Calculated properties

formula, case, functional, remark, reaction energy of the conversion [eV]
bare β-Ga2O3(010), "reaction Ga* + BCl3(g) → [1 B in Ga's place]* + GaCl3(g) at a top Ga atom (originally bonded to 3 O), 1.37 nm² cell", HSE06-D3(BJ)//r²SCAN+rVV10, "not checked against measurements; the surface is metastable, as it has a lower form", -2.31
"HfO2(-111) (monoclinic phase, bare surface)", "reaction Hf* + MoF6(g) → [1 Mo in Hf's place, with 2 F adsorbed]* + HfF4(g) at a top Hf atom (originally bonded to 6 O), 1.31 nm² surface cell", HSE06-D3(BJ)//r²SCAN+rVV10, not checked against measurements, -2.39
bare (110) surface of rutile SnO2, "reaction Sn* + 2 BF3(g) → [2 B in Sn's place, with 2 F adsorbed]* + SnF4(g) at a top Sn atom (originally bonded to 5 O), 1.29 nm² surface cell", RPBE//r²SCAN+rVV10, not checked against measurements; sensitive to the slab's thickness; the new atom lies far from the old one's site, 0.90